Computed values

r²SCAN + spin-orbit coupling run on BaYCuSeS2 (space group Cmcm) finished: Sa (undoped, 600 K) = -373 uV/K, Seebeck coefficient Sb of the undoped material at 600 K = -817 uV/K, intrinsic Scc(600 K) = -16 uV/K